first transition state for acid hydrolysis with H3O⁺ of the InP cluster model In(OH)2(H2O)-PH2 at its In-P bond, in water, 2 further explicit waters, etchant at 1 mol/L, hydrolysis; at this point: 3 H transfers; B3LYP-D4/C-PCM; In–P distance to the leaving group: 2.525 angstrom; absolute value of the imaginary frequency: 1142 cm-1